Calculated properties

| Formula | Symmetry | Functional | D(EF) [per eV per atom] |
|---|---|---|---|
| GaPt₇Sr₂P₃ | I-4m2 | DFT-r2SCAN | 0.34 |